Simulation summary

Crystal  Space group  Case  Method  Distance between Al and its nearest neighbor O in the +2 charge state [Å]  Displacement of Al from the lattice site in charge state +2 [Å]  Distance between Al and its nearest neighbor O in the +1 charge state [Å]  Displacement of Al from the lattice site in charge state +1 [Å]  Distance between Al and its nearest neighbor O in the 0 charge state [Å]  Displacement of Al from the lattice site in charge state 0 [Å]
zinc indium gallium oxide ZnInGaO4  #160  aluminum on the gallium site  DD-RSH-CAM  1.75  0.32  1.81  0.11  1.85  0.01